Calculations on β-magnesium arsenide (carriers: holes) with a calculation of masses (PBEsol's bands fitted to HSE06's, with spin-orbit coupling) yield a direction-averaged hole mass from HSE06 of 0.31 mₑ, a smallest principal hole effective mass (HSE06) of 0.13 mₑ, a HSE06 hole effective mass along the heaviest direction of 1.17 mₑ, a hole density-of-states effective mass (HSE06) of 0.50 mₑ, an assured valence-band density of states effective mass at the HSE06 level of 0.50 mₑ and a valence band complexity factor Nv*K* from HSE06 of 2.1.